1. cubic ordered Cd<sub>0.75</sub>Zn<sub>0.25</sub>S (P-43m, cubic): PBE+D3 average volume per atom 23.4 Å3/atom